| formula | symmetry | case | theory | remark | result |
|---|---|---|---|---|---|
| TaN | P-6m2 | Y migration by the vacancy mechanism, on Ta's site, paired with a vacancy of Ta | r2SCAN | - | Bader charge on Y at the saddle point 1.70 e; local magnetic moment on Y in the transition state 0.02 Bohr magnetons; transition-state relaxation volume 4.5 Å³; d<sub>min</sub>(Y-N) at the TS 2.27 angstrom; d<sub>min</sub>(Y-Ta) at the TS 2.88 angstrom |
| amorphous phase of In-Ga-Zn-O with 2:3:1 cation stoichiometry | - | O atom (neighbours Zn at 1.91 Å (which has 3 O), In at 2.09 Å (5 O), In at 2.10 Å (6 O); 3.07 Å from the defect) at an O vacancy with one H 3.0 Å away (charge -1; as H on metal; the missing O was bonded to 2 Ga and 1 Zn; the metals nearest to the vacant site are Zn at 1.8 Å, In at 2.0 Å, In at 2.5 Å, Ga at 3.3 Å and Ga at 3.5 Å) | r2SCAN | not checked against measurements; a learned potential made the glass; metals trap two of the electrons, and in HSE06 such forms are almost never as stable as charge +1; includes a lasting rearrangement of the glass; without the cell's charged background, about 0.2 eV higher per unit of positive charge; with the core hole its sign may differ | initial-state chemical shift of the O 1s binding energy from its mean in the defect-free film -0.79 eV; O 1s binding energy shift without final-state effects, relative to the same atom in the absence of the defect -0.51 eV |
| RhCl(CO)2 adsorbed on Si-terminated MnP-type RhSi(011) (axes b < a < c) precovered with 7.6 CH3 per nm² | - | 1.58 nm² cell | rev-vdW-DF2 | this method missed its lab check on clean surfaces; the surface itself rearranges; the layer rearranges into a higher form than its reference, and a lower one may exist; the search may have missed a lower arrangement of the layer | binding energy to the surface (negative if bound) -1.93 eV |
| β-Si<sub>3</sub>N<sub>4</sub>(10-10) surface terminated with 4.5 NH<sub>2</sub> and 4.5 NH per nm² | - | band of the umbrella of CH3 bonded to Si (3 modes per cell) at the reacting site after the step N-H* + SiMe3(NMe2) → N-SiMe3* + HNMe2, 1.3 nm² cell | rev-vdW-DF2 | such values missed their lab check in r2SCAN+rVV10; the product may have lower forms | intensity-weighted mean harmonic frequency 1238 cm-1 |
| self-trapped holes (a peroxide at charge +2) in amorphous In-Ga-Zn oxide (In:Ga:Zn = 4:1:1) | - | on atoms within a few Å of an O site at the top of the valence band, originally bonded to Ga at 1.83 Å, Zn at 1.94 Å, Zn at 2.10 Å, In at 2.17 Å, Fermi level at the conduction band minimum, against the perfect film | r2SCAN | a learned potential made the glass; not checked against measurements, and a related check on crystals missed; a single hole may be bound too weakly; one site in one model; the holes would rather be in the valence band | E<sub>f</sub> (q = +1) 1.32 eV |
| gaseous MoCl5(SMe2) | - | name: pentachloro(dimethyl sulfide)molybdenum | G0W0@ωB97X-D3(BJ)//ωB97X-D3(BJ) | not checked against measurements | E<sub>B</sub> of occupied level 19 (numbered from the HOMO, degenerate levels grouped) 20.8 eV; E<sub>B</sub> of occupied level 20 (numbered from the HOMO, degenerate levels grouped) 23.8 eV; E<sub>B</sub> of occupied level 21 (numbered from the HOMO, degenerate levels grouped) 24.2 eV; E<sub>B</sub> of occupied level 22 (numbered from the HOMO, degenerate levels grouped) 24.6 eV; E<sub>B</sub> of occupied level 23 (numbered from the HOMO, degenerate levels grouped) 25.1 eV; E<sub>B</sub> of occupied level 24 (numbered from the HOMO, degenerate levels grouped) 26.3 eV |
| hydroxylated bixbyite Y<sub>2</sub>O<sub>3</sub>(111), OH_br density = 3.1 nm⁻² (br = bridging) | - | reaction O-H* + SiH3(NiPr2) → O-SiH3* + HNiPr2 (first ligand exchange), 1.94 nm² cell | rev-vdW-DF2//r²SCAN+rVV10 | r2SCAN+rVV10 missed its lab check on barriers; a higher saddle may lie on the way | transition-state energy relative to the adsorbed state 0.87 eV; transition-state energy relative to the separated reactants -0.18 eV; E<sub>b</sub>,rev referenced to the adsorbed products 0.53 eV |
| Ge(111) with one H on each top Ge atom | - | etch step (*Ge)GeF3 + H(g) → *Ge• + GeHF3(g) (H• breaking the last Ge-Ge back bond), 1.25 nm² cell | RPBE//r²SCAN+rVV10 | r2SCAN+rVV10 missed its lab check on barriers; no saddle was found; semilocal DFT tends to lower or remove radicals' barriers | overall activation energy with desorption included, taken as the largest climb from any state to a later one 0.00 eV |
| gas-phase ligand exchange B(CH3)3 + Si(CH3)3(N(CH3)2) → B(CH3)2(N(CH3)2) + Si(CH3)4 | - | - | PBE0-D3(BJ)//ωB97X-D3(BJ) | not checked against measurements | ΔH<sub>rxn</sub> at 298 K -74.9 kJ/mol |
| t-Hf<sub>0.5</sub>Zr<sub>0.5</sub>O<sub>2</sub> (space group P42/nmc) with 3.12% Sr on cation sites, 1.56% compensating V_O and 3.12% uncompensated V_O, each per O site | - | stress-free, one quasi-random Zr16Hf15SrO61 cell | PBEsol | not checked against measurements; the tetragonal cell is distorted, and is tetragonal only on average | mean optical dielectric constant 5.86 |
| alpha-Al<sub>2</sub>O<sub>3</sub> | - | Ca incorporated on the Al sublattice next to Mg incorporated on the Al sublattice (CaAl–MgAl), in its lowest form at each charge | r2SCAN | the supercell may bias an open shell's anisotropy; not checked against measurements | minimum principal component of the elastic dipole tensor, charge state -1, Fermi level at the valence band maximum (positive for expansion) 15.9 eV; intermediate principal value of the elastic dipole tensor (positive = expansive) for charge state -1, Fermi level at the VBM 28.5 eV; P<sub>1</sub> in the -1 charge state for E<sub>F</sub> = E<sub>v</sub> (elastic dipole principal values ordered P<sub>1</sub> ≥ P<sub>2</sub> ≥ P<sub>3</sub>, positive for dilatation of the crystal) 34.5 eV |
| the gas-phase oxidative addition Rh(EtCp)(CO) + H2S → RhH(EtCp)(SH)(CO) | - | - | PW6B95-D3(BJ)//ωB97X-D3(BJ) | the same calculation in ωB97M-V missed its lab check on transition metals' reaction enthalpies | ΔH<sub>rxn</sub> at 298 K -146.6 kJ/mol |
| amorphous InGaZnO<sub>4</sub> cooled from the melt at 3 K/ps | - | O atom (bonded to 1 In and 2 Ga; 2.95 Å from the defect) at an O vacancy holding one H (charge +1; as H on metal; the missing O was bonded to 1 In, 1 Ga and 1 Zn; nearest metals Ga at 1.9 Å, Zn at 1.9 Å, In at 2.2 Å, Ga at 3.5 Å and Ga at 3.5 Å) | r2SCAN | not checked against measurements; a learned potential made the glass; without the cell's charged background, about 0.2 eV higher per unit of positive charge; with the core hole its sign may differ | initial-state chemical shift of the O 1s binding energy from its mean in the defect-free film 0.60 eV; O 1s binding energy shift without final-state effects, relative to the same atom in the absence of the defect 0.10 eV |
| amorphous Ga-Zn oxide (Ga:Zn = 2:1) | - | O atom (of those within 4 Å) whose 1s level changes most at an O vacancy (charge +2) | LAK with a full core hole on r²SCAN geometries | such values missed their lab check; a learned potential made the glass; some sites include a lasting rearrangement of the glass | 1-standard-deviation spread in the center of gravity of the O K-edge absorption spectrum over 34 sites 0.22 eV; mean O K-edge absorption centroid energy of the 14 O atoms bonded to 2 Ga and 1 Zn (window 528–548 eV, broadening 1 eV, energy scale calibrated to the measured peak of ZnO) 538.60 eV; mean O K-edge absorption centroid energy of the 3 O atoms bonded to 2 Ga and 2 Zn (window 528–548 eV, broadening 1 eV, energy scale calibrated to the measured peak of ZnO) 538.64 eV; E<sub>centroid</sub> (O K-edge XAS, 528–548 eV, 1 eV broadening, calibrated to expt. ZnO peak, avg. of the 9 sites bonded to 3 Ga) 538.73 eV; mean O K-edge absorption centroid energy of the 3 O atoms bonded to 3 Ga and 1 Zn (window 528–548 eV, broadening 1 eV, energy scale calibrated to the measured peak of ZnO) 538.79 eV; mean O K-edge absorption centroid energy of the 3 O atoms bonded to 1 Ga and 3 Zn (window 528–548 eV, broadening 1 eV, energy scale calibrated to the measured peak of ZnO) 538.38 eV |
| clean NiSi(010) (Pnma setting, b the shortest axis) | - | surface Ni atom (bonded to 6 Si, and to Hf of the adsorbate; 1.4 Å below the adsorbate-free surface's top heavy atom; one of 2 alike) beside intact adsorbed HfI4, coverage 0.89 per nm² | PBEsol ΔSCF on r²SCAN+rVV10 geometries | its lab check passed, but had no case like this; the thin slab distorts; the surface is metastable, as it has a lower form; partly dissociated, with a bond stretched by over 18%; at best metastable, as a reacted form is lower | nickel 2p3/2 core-electron binding energy shift (ΔCEBE) from the same level in the substrate -0.39 eV |
| reaction of Si(OH)<sub>2</sub>F-NHSiH<sub>3</sub> (Si3N4 cluster model) with two HF in water to break the Si–N bond | - | 3 further explicit waters, etchant at 1 mol/L, its parts already together, associative path | ωB97M-V/SMD//B3LYP-D4 | this method missed its lab check | electronic energy ΔE of the prereaction complex referenced to the free reactants -36.1 kJ/mol; electronic energy of TS1 (Si–F bond formation) relative to the isolated reactants -31.6 kJ/mol; relative electronic energy of the adduct intermediate (separated reactants set to zero) -92.1 kJ/mol; electronic energy ΔE of the second TS (rupture of the Si–N bond) measured from the separated reactants -72.2 kJ/mol; E<sub>elec</sub>(PC) rel. to isolated reactants -136.2 kJ/mol |
| amorphous In-Zn oxide (In:Zn = 1:2) | - | mean spectrum of 8 random O atoms, defect-free, quenched sample 3, 1 eV broadening, energy scale calibrated to ZnO's measured peak | r²SCAN with half a core hole | not checked against measurements; a learned potential made the glass | σ<sub>peak</sub> (O K-edge absorption, 1st of 2 peaks) 1.04 Mb; σ<sub>peak</sub> (O K-edge, 2nd of 2 peaks) 0.88 Mb |
| polar orthorhombic Hf<sub>0.5</sub>Zr<sub>0.5</sub>O<sub>2</sub>(111) thin film (space group Pca2_1) with rhodium (111) top and bottom electrodes shorted together | - | 6 cation planes thick, ordered alloy, fcc Rh strained to fit the film, abrupt single-domain model, polarization counted from cubic fluorite, with 1/2 N added for each outermost cation at its top interface, polarized away from the top interface | LDA on r²SCAN+rVV10 geometries | not checked against measurements | top-interface n-type SBH change from its stoichiometric value 0.55 eV |
| zinc-blende ZnS | F-43m | N on S's site, net spin 0 μB at charge +1 and 1 μB at charge 0 | DD-r²SCAN | it has rearranged away from the named sites; one vibration describes it poorly; from an extrapolated curve; such values missed their lab check | S (q = +1, from the q = 0 geometry) 21 |
| ZrSi<sub>2</sub> | Cmcm | Ge incorporated on the Zr sublattice (GeZr), rich limits set by the pure elements or spontaneous vacancies, ignoring other compounds | RPBE on r²SCAN geometries | not checked against measurements | solution energy of Ge under Zr-rich conditions, relative to bulk Ge 3.92 eV; solution energy of Ge under Si-rich conditions, relative to bulk Ge 2.26 eV |
| Q³ α-cristobalite SiO<sub>2</sub>(101) surface (4.9 SiOH nm⁻²) | - | band of the rock of CH3 bonded to N (the highest in wavenumber of 3 such; 3 modes per cell) at the reacting site after the step O-H* + Mo(NMe2)4 → O-Mo(NMe2)3* + HNMe2, 1.6 nm² cell | rev-vdW-DF2 | such values missed their lab check in r2SCAN+rVV10; the product may have lower forms | intensity-weighted mean harmonic frequency 1216 cm-1 |
| gas-phase ligand exchange MoH2Cp2 + Al(N(CH3)2)3 → MoH(N(CH3)2)Cp2 + AlH(N(CH3)2)2 | - | - | transition-state theory with Eckart tunneling on PBE0-D3(BJ)//ωB97X-D3(BJ) | not checked against measurements | log10 of the high-pressure-limit rate constant (cm³ molecule⁻¹ s⁻¹) at 100 °C -30.5; log10 of the high-pressure-limit rate constant (cm³ molecule⁻¹ s⁻¹) at 200 °C -27.6; log10 of the high-pressure-limit rate constant (cm³ molecule⁻¹ s⁻¹) at 300 °C -25.7; log10 of the high-pressure-limit rate constant (cm³ molecule⁻¹ s⁻¹) at 400 °C -24.3 |
| the reaction NH3* → NH2* + H* on Ru(10-15) precovered with 1.8 PhEt per nm² | - | 1.69 nm² cell, PhEt: ethylbenzene | harmonic transition-state theory on rev-vdW-DF2 | this method missed its lab check on clean surfaces' barriers; any barrier to entering the layer is left out | log10 of the probability of reaction per impinging gas molecule at 300 °C, provided the layer does not block it -1.8 |
| diamond(111) fully terminated by H, one per top-layer C atom | - | etch step (*C)3CH + O(g) → (*C)3C• + OH(g) (O• taking H), 0.88 nm² cell | RPBE//r²SCAN+rVV10 | r2SCAN+rVV10 missed its lab check on barriers; a spin crossing wasn't calculated; no saddle was found; other bonds change too; semilocal DFT tends to lower or remove radicals' barriers; the barrier from the intact adsorbed state is unknown | overall activation energy with desorption included, taken as the largest climb from any state to a later one 3.69 eV |
| near-interface V_Ga at the Al<sub>2</sub>O<sub>3</sub>/In<sub>0.5</sub>Ga<sub>0.5</sub>As(001) interface, As-terminated | - | 2.4 Å into the In0.5Ga0.5As from interface 1, the upper As-terminated (001) face of In0.5Ga0.5As against Al2O3, at a site bonded to 4 As | HISS | one site in one model; shallow levels aren't counted; the defect moves or rebonds away from this site; includes a wider rearrangement of the stack | charge state with minimum formation energy at the In<sub>0.5</sub>Ga<sub>0.5</sub>As VBM 1 e; q(E<sub>F</sub> = E<sub>CBM</sub>), In<sub>0.5</sub>Ga<sub>0.5</sub>As -1 e |
| monoclinic HfO2 | P21/c | Lu on Hf's site next to Sn on Hf's site, charge 0, spin 1/2, about C1 symmetry, nucleus: Hf with 7 O at 2.00 to 2.32 Å, 2.15 Å from the atom with the most spin | r²SCAN on HSE06 geometries | the isotropic part lacks core polarization | ¹⁷⁷Hf Fermi contact hyperfine interaction -20.1 MHz; ¹⁷⁷Hf dipolar HFC A<sub>dip</sub> (A∥ = A<sub>iso</sub> + 2A_dip) 1.23 MHz |
| borophosphosilicate glass with three B and two P to 14 Si (modelled as Si28B6P4O75) | - | reaction P-O + H2S → P-SH + H-O of one molecule with one P-O bond, at one 1.56 Å bond picked as typical, with the attacked P bonded to 4 O, and the leaving O to 1 P and 1 Si at an angle of 134° to the bond, at the transition state | r²SCAN+rVV10 | the glass is a bond-switching model; other bonds change too; the highest of 2 saddles; a higher saddle may lie on the way | net Bader charge of the phosphorus atom under attack 3.77 e; leaving O Bader charge -1.60 e; q<sub>Bader</sub>(S of the molecule) -0.57 e; Bader charge q(H) of the transferred atom 0.66 e |
| amorphous In-Ga oxide (In:Ga = 3:1) | - | O atom (bonded to 1 In and 2 Ga at 1.84 to 2.12 Å), defect-free, quenched sample 6 | r2SCAN | such values missed their lab check; a learned potential made the glass | C_Q (e²qQ/h) of ¹⁷O 4.51 MHz; electric field gradient asymmetry parameter 0.59 |
| Ga<sub>2</sub>O<sub>3</sub> with an amorphous structure | - | Ga atom (bonded to 5 O at 1.88 to 1.92 Å), defect-free, quenched sample 5 | r2SCAN | such values missed their lab check; a learned potential made the glass | ⁷¹Ga C_Q 13.8 MHz; electric field gradient asymmetry parameter 0.77 |
| amorphous Ga-Zn-O with Ga:Zn = 1:5 | - | O atom (bonded to 1 Ga and 3 Zn at 1.89 to 2.06 Å), defect-free, quenched sample 7 | HSE06 on r²SCAN geometries | such values missed their lab check; a learned potential made the glass; the sign means little, as η is near 1 | C_Q (e²qQ/h) of ¹⁷O -2.50 MHz |
| a single Si adatom on Pt(111) | - | - | r²SCAN+rVV10 | the program warned about an electronic state | shortest adatom–Pt bond length at the global-minimum site 2.31 angstrom; height above the topmost atom of the clean surface at the most stable adsorption site 1.70 angstrom; Bader charge q in the most favorable site 1.29 e; unsigned Hirshfeld spin moment of the adatom in its ground-state adsorption site 0.00 Bohr magnetons; hcp versus fcc hollow energy difference, hcp minus fcc -0.004 eV |
| 5-fold site on the CrF<sub>3</sub>(01-12) surface | - | reaction Cr* + 3 F* + Hacac(g) → Cr vacancy + CrF2(acac)(g) + HF(g) at a top Cr atom (originally bonded to 5 F), 1.27 nm² cell | rev-vdW-DF2//r²SCAN+rVV10 | r2SCAN+rVV10 missed its lab check on which materials etch; includes a rearrangement of the surface; its electronic state is in doubt | net reaction energy per atom removed 4.34 eV |